Calculated properties

With r2SCAN+D3(BJ), we obtain for Ti<sub>2</sub>Cl<sub>3</sub>Br<sub>3</sub> (P-62m) a length of lattice vector a of 6.424 Å and a cell parameter along the c axis of 5.829 Å.
With r2SCAN+D3(BJ), we obtain for Nb-site Sn in NbOBrI<sub>2</sub> (C2) (16.7% Sn) a length of lattice vector a of 14.46 Å, a b lattice parameter of 3.880 Å, a cell parameter along the c axis of 12.30 Å, a mean dopant–neighbour distance over the 2 closest atoms of 2.052 Å and a change in cell volume per atom of -0.002 %.
With HISS, we obtain for LaIr4B4 (P42/n) a DOS within ~0.4 eV of E<sub>F</sub> of 0.209 states/eV per atom.
With HSEsol, we obtain for the (100) surface of Al2O3 (Cmc21) (19.4 Å film) an electron affinity (EA) of 6.46 eV. In experiments on Al2O3 (amorphous), the electron affinity is 3 eV.
With SOGGA, we obtain for a (10-10) film of Sr2Zn6Ga3 (about 13 Å thick (on the ordered crystal's own axes), with Tl for the outermost Ga) a DOS within ~0.2 eV of E<sub>F</sub> of 0.372 states/eV per atom.
Calculations on Rh<sub>2</sub>Zr<sub>2</sub>SbAs (P-4m2) with PBEsol yield a Hill-averaged shear modulus G<sub>H</sub> of 66.24 GPa, a VRH Young's modulus of 174.2 GPa, an excess enthalpy over a mechanical mixture of F-43m ZrRhSb and F-43m ZrRhAs of 21.55 meV atom⁻¹, a Poisson's ratio (Voigt–Reuss–Hill average) of 0.315, a polycrystalline longitudinal sound velocity of 5.413 km s⁻¹ and a transverse elastic wave velocity in the polycrystal of 2.814 km s⁻¹.
Calculations on Zn<sub>3</sub>CuSc<sub>3</sub>Si<sub>2</sub> (P-62m) with PBEsol (remark: without LO-TO splitting) yield an ω<sub>max</sub>(Γ) of 352 cm^-1.
Calculations on a neutral Pd-site vacancy (8-fold site) in Pd<sub>2</sub>Ti<sub>3</sub>Hf (P4mm) (24-atom cell, from the pure elements) with PBEsol yield a defect formation enthalpy ΔH<sub>f</sub> of 2.54 eV.
With MN15, we obtain for ZnBe<sub>3</sub>S<sub>3</sub>Se (R3m) a theoretical maximum gap around the Fermi energy of 3.834 eV and a theoretical energy of the lowest unoccupied state relative to the highest occupied state of 3.834 eV.
Calculations on a neutral C-site vacancy (site 2 of 4) in VNbTa<sub>6</sub>C<sub>4</sub> (P3m1) (48-atom cell) with r²SCAN yield an average outward displacement of the defect's nearest neighbors of 0.049 Å and a greatest distance moved by any host atom of 0.100 Å.
With r2SCAN+rVV10+SOC, we obtain for Pt substituting for Au in TiAu2Al (Fm-3m) (1 in 16) a substitutional energy of -1.03 eV.
With PBEsol, we obtain for a thin (100)-oriented layer of Cu<sub>2</sub>Ba<sub>2</sub>O<sub>3</sub> (about 13 Å thick (on the ordered crystal's own axes), with Sr for the outermost Ba) a nearest-neighbor distance averaged over all atoms of 1.959 Å, a thickness t measured between outermost atomic centres of 10.26 Å and a d<sub>NN</sub> between a substituted site and the rest of the film of 2.366 Å.
Calculations on Ni-site Fe in NiPd<sub>2</sub>Co (P-6m2) (1 in 9) with PBEsol yield a DOS within ~0.4 eV of E<sub>F</sub> of 1.212 states/eV per atom, a spin polarization near E<sub>F</sub> of -68.65 %, a net spin magnetic moment per cell of 32.61 μB and a largest single-site spin moment (m<sub>max</sub>) of 3.132 μB.
Calculations on the (10-11) surface of hcp Al (P63/mmc) (19.6 Å film) with TASK yield a DOS within ~0.2 eV of E<sub>F</sub> of 0.331 states/eV per atom.
With PBEsol+U, we obtain for the (110) surface of GdMg<sub>3</sub> (Fm-3m) (5.1 Å film) (remark: not the ground state; doubtful: it includes the strain energy of another functional's geometry) a surface energy per unit area of 0.88 J m-2.
Calculations on the (001) surface of Ti2VGe6 (C222) (6.7 Å film) with r²SCAN yield a nearest-neighbor distance averaged over all atoms of 2.612 Å, a film thickness (nucleus to nucleus) of 4.576 Å and a minimum atomic pair distance r<sub>min</sub> of 2.585 Å.